Computed values

| compound | symmetry | system | method | remark | result |
|---|---|---|---|---|---|
| CrCs₄Te₄ | I-42m, no. 121 | - | HSE06 | - | calculated band gap 1.2 eV |
| SrSe₂ | Pnma, no. 62 | - | PBEsol | doubtful: the k-mesh, or the interpolation on it, may be too coarse | density of states within about 0.4 eV of the Fermi level 0.049 states/eV per atom |
| ThMn12-type TiBe₁₂ | - | - | LDA | - | density of states within about 0.4 eV of the Fermi level 0.215 states/eV per atom |
| CrOs3 | Pmmn | - | HISS | - | volume 13 Å³ per atom |
| MnBeS₂ | I-42d, no. 122 | - | HSE06+BSE | - | binding energy of the lowest direct exciton 0.472 eV; energy of the lowest bright exciton 3.481 eV; onset of strong absorption (10 per μm) 3.368 eV; reflectance at 589 nm 17.83 %; refractive index at 589 nm 2.462 |
| GaCo₃Mn₂ | P-3m1, no. 164 | - | LDA | - | magnetic moment 1.3 μB per atom |
| Hf₃CN₂ | C2/m, no. 12 | - | TPSS | doubtful: it includes the strain energy of another functional's geometry | energy relative to the C2/m order with 50% unlike pairs 9.608 meV/atom |
| SnTiMg₄O₈ | P-1, no. 2 | -1% isotropic strain within the (001) plane | rigid-ion Morse (force field) | - | energy relative to the unstrained cell 1.855 meV/atom; mean in-plane stress, positive in tension -2.391 GPa |
| NaCaSb | F-43m | - | PBEsol+D3 | - | volume 32 Å³ per atom |
| CdPb4S4Se | R3m | +2.25% uniaxial strain along [11-20], other dimensions held | GW (G0W0@r²SCAN) | - | calculated smallest direct gap 0.982 eV |
| RhAgSe₂ | R-3m, no. 166 | - | r²SCAN | - | formation energy -0.3 eV per atom |
| W₃N | P6₃22, no. 182 | under 3 GPa | r²SCAN | - | lattice constant a 5.073 Å; lattice constant c 4.728 Å; density 17.82 g/cm³; mean distance to the nearest neighbour 2.093 Å; shortest distance from N to its first shell of neighbours 2.093 Å; longest distance from N to its first shell of neighbours 2.093 Å |